First-principles data

- reaction Mo(acac)* → Mo(CH3C(O)CC(CH3)O)* + H* on Mo(110), acac: acetylacetonate: optB88-vdW//rev-vdW-DF2 (remark: the same calculation in rev-vdW-DF2 missed its lab check) activation barrier from the adsorbed reactant 0.59 eV
- ordered Hf0.5Zr0.5O2 (Pc), Ga(Hf), polar orthorhombic phase, Hf and Zr in alternate (001) planes, charge -2, spin 1/2, about C1 symmetry, nucleus: Ga with 3 O at 1.96 to 2.12 Å, part of the defect and with the most spin: HSE06 (remark: this charge is never the stable one) quadrupole coupling eQVzz/h of ⁶⁹Ga 18.7 MHz, field-gradient asymmetry η 0.42, net spin on the atom (in its Voronoi cell) 0.495 electrons, net s spin on the atom (in its PAW sphere) 0.378 electrons, net p spin on the atom (in its PAW sphere) 0.073 electrons, net d spin on the atom (in its PAW sphere) -0.001 electrons
- SiH2 adsorbed on α-cristobalite SiO2(101) with 2.4 × 10¹⁴ OSiMe3 and 2.4 × 10¹⁴ OH per cm², adsorbed without dissociation, 0.61/nm²: ωB97M-V//r²SCAN+rVV10 (remark: not checked against measurements; distant slab atoms move, so it may depend on the cell's size; one of several forms of this termination; at best metastable, as a reacted form is lower in r2SCAN+rVV10) adsorption energy (negative if bound) -1.05 eV
- one Co interstitial in FSG (SiOF) with 7% F, q = +1, cell-to-cell mean: r²SCAN (remark: the glass is a bond-switching model) Bader charge of Co (at the start of migration) 0.82 e, net spin moment (at the start of migration) 2 μB, distance from Co to its nearest atom (at the start of migration) 2.06 Å, strain energy of the glass (at the start of migration) 0.54 eV